Simulation summary

compound & symmetry & theory & remark & result \\
\hline
BaCaW2O8 & I-4 & HSE & doubtful: it includes the strain energy of another functional's geometry & mixing energy relative to BaWO$_{4}$ and CaWO$_{4}$ in the I41/a structure 33.37 meV/atom \\
SnGe3O8 & Cmmm & GGA-PBEsol & - & average volume per atom 10 Å³ per atom \\